{"compound": "Y₅N", "space_group": "R3̄m", "method": "SevenNet-l3i5 (machine-learned potential)", "volume per atom [Å³/atom]": 27.4}
{"compound": "ReWS3Se", "space_group": "P3m1", "method": "rVV10", "volume per atom [Å³/atom]": 19.3}
{"compound": "Ge₂Ga₂Se₅", "space_group": "P3̄m1", "method": "LDA", "volume per atom [Å³/atom]": 20.7}
{"compound": "Ca2Ni4AgAs3", "space_group": "P-4m2", "method": "GGA-PBEsol", "volume per atom [Å³/atom]": 16.1}
{"compound": "CaPt₄Ag", "space_group": "F4̄3m", "method": "HSE", "volume per atom [Å³/atom]": 17.8}
{"compound": "Co₂RuNi₂Al₅", "space_group": "P4mm", "system": "uniaxial strain ε = -1.5% along [001]", "method": "N12", "volume per atom [Å³/atom]": 11.7}
{"compound": "Zn₂MoO₄", "space_group": "C2/c", "method": "MACE-MPA-0 (machine-learned potential)", "volume per atom [Å³/atom]": 14.5}
{"compound": "Hg₂Mn₃Se₄Te", "space_group": "Imm2", "method": "MACE-MPA-0 (machine-learned potential)", "volume per atom [Å³/atom]": 29.4}